Simulation summary

Calculations on ScW4Al8 in I4/mmm, #139 with r²SCAN yield a formation energy from the elements of -0.13 eV per atom. With GGA-PBEsol, we obtain for PbTi2SnO6 in Pmm2 a formation energy from the elements of -2.37 eV per atom.